At the PBEsol level, triclinic LiMoO2 (#2) (temperature: 300) shows a lattice thermal conductivity along the most conductive direction at 300 K from the Boltzmann transport equation with PBEsol of 6.99 W m⁻¹ K⁻¹, an average κL at 300 K without isotope scattering (PBEsol, phonon BTE) of 5.35 W m⁻¹ K⁻¹, a four-phonon scattering fraction for heat-carrying phonons at 300 K (BTE, PBEsol) of 23.3 %, a Λ50 (PBEsol phonon BTE, 300 K) of 20.6 nm, a PBEsol lattice thermal conductivity κa at T = 300 K from the Peierls–Boltzmann equation of 6.97 W m⁻¹ K⁻¹ and a PBEsol phonon thermal conductivity in the b direction at 300 K from Boltzmann transport theory of 6.03 W m⁻¹ K⁻¹.

According to anisotropic Eliashberg theory in r²SCAN, orthorhombic VSi2 (#70) (spin-orbit: if heavy) has an anisotropic Eliashberg Tc with the r2SCAN functional (incl. SOC correction, if any) of 0.0 K.

According to phonons alone in r²SCAN, at 300 K, orthorhombic Pd3Zn2 (#65) (spin-orbit: if heavy) has a phonon-limited electrical resistivity at 300 K (r2SCAN, including any spin-orbit correction) of 9.38 uOhm cm and a r2SCAN electron mean free path at 300 K, including any spin-orbit correction of 18.0 nm.

At the HSE06 level, In4Ge(PF6)4Cl2 (C2) shows a calculated band gap of 5.16 eV.

At the r²SCAN+rVV10 level, Hg2Se5 (C2) (temperature: 300) shows a LTC in the direction of easiest heat flow at 300 K from the phonon Boltzmann equation at the r2SCAN level of 0.79 W m⁻¹ K⁻¹, an isotope-pure κph at T = 300 K, averaged over directions (BTE, r2SCAN) of 0.68 W m⁻¹ K⁻¹, a four-phonon scattering fraction for heat-carrying modes at 300 K from the Boltzmann transport equation with r2SCAN of 12.4 %, a Λ50 at 300 K (phonon BTE, r2SCAN) of 17.5 nm, a lattice thermal conductivity along the a axis at 300 K from the Boltzmann transport equation with r2SCAN of 0.62 W m⁻¹ K⁻¹ and a κL along b at 300 K (r2SCAN, phonon BTE) of 0.62 W m⁻¹ K⁻¹.

According to r²SCAN+rVV10, a (110) slab of orthorhombic HF (#36) has a surface energy γ of 0.12 J/m^2.

At the r2SCAN level, monoclinic NiPd3Si4 (#11) shows a lowest principal value of ρe-ph at 300 K from the r2SCAN functional of 13.80 uOhm cm.

According to r2SCAN, orthorhombic SrCaZnP2 (#36) has a lattice thermal conductivity along the a axis at 300 K from the Boltzmann transport equation with r2SCAN of 4.16 W m⁻¹ K⁻¹, a κL along b at 300 K (r2SCAN, phonon BTE) of 1.05 W m⁻¹ K⁻¹, a κL,c(300 K) from DFT (r2SCAN) + phonon BTE of 1.97 W m⁻¹ K⁻¹, a Λ50 at 300 K (phonon BTE, r2SCAN) of 19.6 nm, an isotope-pure κph at T = 300 K, averaged over directions (BTE, r2SCAN) of 2.42 W m⁻¹ K⁻¹ and a four-phonon scattering fraction for heat-carrying modes at 300 K from the Boltzmann transport equation with r2SCAN of 4.6 %.

At the r²SCAN+rVV10 level, a (10-11) slab of trigonal PaU3MoRe (#156) shows a surface energy γ of 2.57 J/m^2.

At the HSE06 level, orthorhombic Pb2ZrO6 (#58) shows an atomic volume of 13.5 Å³ per atom.

At the r²SCAN+U level, orthorhombic V2Mo3O14 (#31) shows a bulk elastic modulus of 90 GPa.

At the vdW-DF-cx level, Ge5P12Se5 (Pm) shows an atomic volume of 20.4 Å³ per atom.

At the r2SCAN level, tetragonal Li2CuTaTe4 (#111) shows a net spin moment of 0.00 μ_B/atom.

At the r²SCAN+U+rVV10 level, monoclinic NiO2 (#12) shows a hole effective mass in the lightest direction of 4.46 m₀, a highest hole effective mass in any crystal direction of 17.88 m₀, a splitting between the spin-up and spin-down valence band maxima of 0.00 eV and a VB1–VB2 splitting at the VBM of 0.84 eV.

According to an index that was given by hand, cubic SiB4As3 (#215) (gap: HSE06) (remark: with an index that was given by hand) has a best focus (BF) difference between two pitches on the photomask of 13.5 nm, a thickness needed to block 193 nm light to OD 3 of 30 nm, a dense-line contrast of the mask of 90.1 %, a film refractive index at 193 nm of 1.02 and a thin-film extinction coefficient (k) at λ = 193 nm of 3.61.

According to r2SCAN, beta-ZrSi has a bulk elastic modulus of 150 GPa.